{"compound": "Sb2Te3", "space_group": "P21/m", "lab value": "Sb2Te3 (rhombohedral, R-3m): formation enthalpy = -56.5 kJ/mol, or -0.117 eV/atom (298 K)", "method": "rev-vdW-DF2", "formation energy [eV/atom]": -0.05}
{"compound": "Ni2Co3", "space_group": "P4/mmm", "method": "HSE06", "formation energy [eV/atom]": -0.11}
{"compound": "Pt5PdGe3", "space_group": "Amm2", "method": "PBEsol", "formation energy [eV/atom]": -0.41}
{"compound": "FeCu2Ga", "space_group": "P4/mmm", "method": "PBEsol", "formation energy [eV/atom]": -0.06}
{"compound": "KAsH4", "space_group": "C2", "method": "WC", "remark": "doubtful: it includes the strain energy of another functional's geometry", "formation energy [eV/atom]": 0.04}
{"compound": "TiAgBaNaS4", "space_group": "I-4", "method": "PBEsol", "formation energy [eV/atom]": -1.28}
{"compound": "V2Mo3HfN6", "space_group": "P3m1", "method": "MACE-MPA-0 (machine-learned potential)", "formation energy [eV/atom]": -0.70}
{"compound": "Sc2FeZn4Ge2", "space_group": "I4/mmm", "method": "vdW-DF2", "remark": "doubtful: it includes the strain energy of another functional's geometry", "formation energy [eV/atom]": -0.28}
{"compound": "CdSn4Se2Te3", "space_group": "R3m", "method": "MS1", "remark": "doubtful: it includes the strain energy of another functional's geometry", "formation energy [eV/atom]": -0.29}
{"compound": "Zn2La3N3P2", "space_group": "I4/mmm", "method": "r²SCAN", "formation energy [eV/atom]": -0.97}
{"compound": "Ni4PtFe3", "space_group": "C2/m", "method": "LDA", "remark": "doubtful: it includes the strain energy of another functional's geometry", "formation energy [eV/atom]": -0.05}
{"compound": "ZnNiCo2Mg4", "space_group": "R-3m", "method": "mBEEF", "remark": "doubtful: it includes the strain energy of another functional's geometry", "formation energy [eV/atom]": -0.07}